Calculated properties

- the gas-phase abstraction Ta((CH3)3CN)(N(CH3)2)3 + H → Ta(CH3C(CH2)(CH3)N)(N(CH3)2)3 + H2: r2SCAN-D4//ωB97X-D3(BJ) (remark: the same calculation in ωB97M-V missed its lab check on activation energies) Δ‡H at 298 K (doublet PES, referenced to separated reactants) 8.6 kJ/mol